Calculated properties

single magnesium atom substituted into the copper lattice 1.2 Å beneath the (110) face by BEEF-vdW on rescaled rev-vdW-DF2 geometries (remark: the same calculation in rev-vdW-DF2 missed its lab check on pure metals) -> E_f(Mg_Cu) with respect to solid Mg and Cu -0.25 eV, energy change on moving the impurity to this site from an equivalent site 3.7 Å below the surface -0.13 eV
Zn at the Σ5 (001) twist grain boundary in bcc Mo, substituting on the most compressed Mo site, one solute atom per 0.99 nm² by r²SCAN (remark: this method missed its lab check) -> segregation energy from substitutional solution in bulk molybdenum (negative when the solute is bound) -0.39 eV
bare Ru(0001), reaction [C2H5O]* + Ru(EtCp)2 → EtCp* + [C2H5O]Ru(EtCp) (Ru(EtCp)2 = bis(ethylcyclopentadienyl)ruthenium) at a full inhibitor layer of ethanol (bound by EtOH → C2H5O* + ½ H2; 5.7 per nm²), 1.57 nm² cell, gas at 10 Pa by transition-state theory on r2SCAN+rVV10 (remark: not checked against measurements; from a constrained structure, not a true saddle; the separated products may be too high; the top may be a constrained point on the way into the layer; with estimated vibrations) -> log₁₀ of the net reaction rate per surface site (s⁻¹) at 150 °C, side reactions ignored -27.6, log₁₀ of the net reaction rate per surface site (s⁻¹) at 250 °C, side reactions ignored -21.7, log₁₀ of the net reaction rate per surface site (s⁻¹) at 350 °C, side reactions ignored -18.0
the gas-phase dissociative electron attachment e⁻ + MgH(tBu) → MgH⁻ + tBu by ωB97M-V//ωB97X-D3(BJ) (remark: not checked against measurements) -> E_th (thermochemical, 0 K) 1.25 eV
amorphous InGaZnO4, In atom (bonded to 4 O and 1 H; to 6 O without the defect; 1.91 Å from the defect) at an O vacancy holding one H (charge -1; as H on metal; the missing O was bonded to 1 In, 1 Ga and 1 Zn; nearest metals Ga at 1.4 Å, In at 1.7 Å, Zn at 2.2 Å, Zn at 3.3 Å and In at 3.5 Å) by r²SCAN (remark: not checked against measurements; a learned potential made the glass; metals trap two of the electrons, and in HSE06 such forms are almost never as stable as charge +1; without the cell's charged background, about 0.2 eV higher per unit of positive charge; with the core hole its sign may differ) -> initial-state In 1s binding energy relative to the average for indium in the defect-free film -0.03 eV, initial-state chemical shift of the In 1s XPS binding energy from the same atom's defect-free value 0.32 eV
an isolated pair of neutral Li and Y atoms, lowest electronic state found by scalar-relativistic r2SCAN -> E_HOMO at R = 0.8 Å -4.01 eV, E_HOMO at R = 0.9 Å -3.97 eV, E_HOMO at R = 1 Å -3.90 eV, E_HOMO at R = 1.1 Å -3.85 eV, E_HOMO at R = 1.2 Å -3.80 eV, E_HOMO at R = 1.3 Å -3.77 eV
ZrCl₄ on β-Si₃N₄(0001) with surface coverages of 6.0 NH₂/nm² and 6.0 NH/nm², coverage 0.67 per nm², intact by ωB97M-V//r2SCAN+rVV10 (remark: not checked against measurements) -> E_ads (negative for stable adsorption) -1.40 eV
N on O's site in a stack of monoclinic HfO2(010) between Pt(111) electrodes, 1.3 Å from the electrode's outer plane at interface 1, at a site bonded to 2 Hf + 1 Pt, 9.4×10¹³ per cm² by HSE06 (remark: one site in one model; the defect moves or rebonds away from this site; run without spin) -> change in the electrode's Bader electron count caused by the defect -0.01, Q_Bader(N) -1.00 e
gas-phase reaction FeF(CO)⁻ → Fe(CO) + F⁻ by ωB97M-V//ωB97X-D3(BJ) (remark: not checked against measurements; spin-contaminated; a ground state's spin is unsure) -> energy of dissociation at 0 K 3.74 eV
gas-phase reaction Hdmap → CH3CHCHN(CH3)CH3 + H2O, Hdmap: 1-dimethylamino-2-propanol by ωB97M-V//PBE0-D3(BJ) (remark: not checked against measurements) -> molar enthalpy of reaction at 298 K 41.7 kJ mol⁻¹
4H-SiC, Na_{C} center, on the 2b site with 4 Si neighbours at a mean 1.88 Å by HSE06 -> nearest-neighbor Na-Si distance (charge state +3) 2.27 Å, off-center displacement of Na (charge state +3) 1.27 Å, nearest-neighbor Na-Si distance (charge state +2) 2.29 Å, off-center displacement of Na (charge state +2) 1.23 Å, nearest-neighbor Na-Si distance (charge state +1) 2.33 Å, off-center displacement of Na (charge state +1) 0.94 Å
isolated neutral Si–Rh diatomic system, lowest electronic state found, relative to the separate atoms by scalar-relativistic CCSD(T) (remark: not checked against measurements) -> pair interaction energy at an interatomic distance of 0.5 Å 1178.4 eV, pair interaction energy at an interatomic distance of 0.6 Å 672.5 eV, pair interaction energy at an interatomic distance of 0.7 Å 407.5 eV, pair interaction energy at an interatomic distance of 0.8 Å 254.3 eV, pair interaction energy at an interatomic distance of 0.9 Å 158.7 eV, pair interaction energy at an interatomic distance of 1 Å 96.69 eV